Rb$_{3}$K$_{11}$(Se$_{3}$)(PO$_{4}$)$_{4}$ (No. 1)
functional: r2SCAN
density: 2.91 g/cm³
energy above competing phases: 42 meV/atom
cohesive energy: 4.26 eV/atom

antiperovskite Fe$_{3}$AlC(100)
functional: PBEsol
surface energy: 2.40 J/m²